{"formula": "wurtzite aluminum nitride", "case": "defect pair of B replacing Al and Mg replacing Al, charge 0, spin 1/2, about Cs symmetry, nucleus: Al with 4 N at 1.89 to 1.90 Å, 4.6 Å from the atom with the most spin, mean of 2 alike", "xc": "PBEsol on HSE06 geometries", "²⁷Al quadrupolar coupling constant [MHz]": 0.97, "N↑ − N↓ in the atom's Voronoi cell [electrons]": 0.005}
{"formula": "theta-aluminum oxide", "case": "defect pair of N replacing O and a vacant Al site, charge 0, spin 1, on the Al site with 4 O at a mean 1.77 Å and the O site with 3 Al at a mean 1.83 Å, about Cs symmetry, nucleus: Al with 6 O at 1.89 to 1.98 Å, part of the defect, 3.75 Å from the atom with the most spin", "xc": "PBEsol on HSE06 geometries", "²⁷Al quadrupolar coupling constant [MHz]": 6.85, "N↑ − N↓ in the atom's Voronoi cell [electrons]": 0.000}